DFT results

compound & case & theory & remark & result \\
\hline
clean GaAs(110) surface & F atom (bonded to Ga of the surface) of reacted XeF2 (split into Xe (with no bond to the surface), F (on Ga) and F (on As)), adsorption density 0.74 nm⁻² & r2SCAN+rVV10 & other products may be lower & d(F–Ga_surf) 1.78 Å; height above the topmost non-hydrogen atom of the adsorbate-free surface 1.2 Å \\
clean In$_{0.5}$Ga$_{0.5}$As(110) surface & F atom (bonded to Ga and In of the surface) of reacted NF3 (split into F2N (on As) and F (on Ga and In)), adsorption density 0.69 nm⁻² & r2SCAN+rVV10 & the alloy is an ordered stand-in; other products may be lower & d(F–Ga_surf) 1.88 Å; d(F–In_surf) 2.26 Å; height above the topmost non-hydrogen atom of the adsorbate-free surface -1.2 Å \\